Calculated properties

compound & method & remark & result \\
\hline
Os_Mo in free-standing monolayer 2H-MoS$_2$ & HSE06 hybrid DFT & a hybrid suits the metal reservoir poorly; not checked against measurements & E$_f$(q = 0), μ_Os = μ(hcp Os), μ_Mo = μ(bcc Mo) 3.30 eV \\
free-standing 2H-phase WS$_2$ monolayer with one S atom replaced by NH & HSE06 hybrid DFT & a lower bound, as the guest's own compounds aren't counted; not checked against measurements & zero-charge formation energy under tungsten-rich conditions, with nitrogen from N$_2$ gas and hydrogen from H$_2$ gas -1.24 eV; zero-charge formation energy under sulfur-rich conditions, with nitrogen from N$_2$ gas and hydrogen from H$_2$ gas 0.13 eV \\
OH on Se's site in free-standing monolayer 2H-WSe2 & HSE06 hybrid DFT & not checked against measurements & formation energy when neutral (from O2 gas, H2 gas and solid Se) 0.13 eV \\